## Si dangling bond with two C back-bonds and one N back-bond near the nitridated SiO2/4H-SiC(11-20) interface, 0.7 Å into the 4H-SiC from interface 1
HISS results
remark: one site in one model; the same calculation in HSE06 failed its lab check
effective correlation energy U (charge 0): 1.58 eV

## nitrogen-on-oxygen substitutional defect in InGaZnO<sub>4</sub> (amorphous), at an O site originally bonded to Ga at 1.93 Å, Zn at 1.95 Å, Ga at 1.97 Å
r2SCAN meta-GGA results
remark: a learned potential made the glass; not checked against measurements, and a related check on crystals missed; a single hole may be bound too weakly; one site in one model; includes a lasting rearrangement of the glass
effective correlation energy U: 0.91 eV